When a neutral As vacancy defect in CuPt-ordered GaAlAs₂ (site 3a at 0 0 0.62, As-rich) is calculated with DFT (r2SCAN), the E_f is 4.11 eV.
When a neutral Ca vacancy defect in CaAl₂O(BO₃)₂ in R3̄c (Ca-rich) is calculated with DFT (r2SCAN), the E_f is 11.73 eV.
When a neutral B vacancy in Ba3B6O11F2 in P21 (site 2a at 0.29 0.38 0.2, B-rich) is calculated with DFT (r2SCAN), the E_f is 9.08 eV.
When a neutral Pd vacancy defect in La₇Pd₃ in P6₃mc (Pd-rich) is calculated with DFT (r2SCAN), the E_f is 2.18 eV.